DFT results

Crystal  Space group  Method  Remark  Result
Ta3K2I9  C2/m  rev-vdW-DF2  the crystal is unstable  decomposition energy for loss of solid I 0.60 eV per I atom
SnBa3I2  C2/m  r2SCAN+rVV10  -  decomposition energy for loss of solid I 3.07 eV per I atom; mass fraction released as I in the first step 10.8 %
SnMg3I4  P21/m  r2SCAN+rVV10  the crystal is unstable  decomposition energy for loss of solid I 0.84 eV per I atom
CaCs2SbI  P4/nmm  optB86b-vdW  the crystal is unstable  decomposition energy for loss of solid I 3.06 eV per I atom
GaI  Cmcm  rev-vdW-DF2  -  decomposition energy for loss of solid I 0.79 eV per I atom
Ba3PtI4  P63/m  r2SCAN+rVV10  the crystal is unstable  decomposition energy for loss of solid I 2.26 eV per I atom
LaTeI  R-3m  r2SCAN+D4  the crystal is unstable  decomposition energy for loss of solid I 1.50 eV per I atom
Cs2ZrI6  Fm-3m  rev-vdW-DF2  -  decomposition energy for loss of solid I 1.24 eV per I atom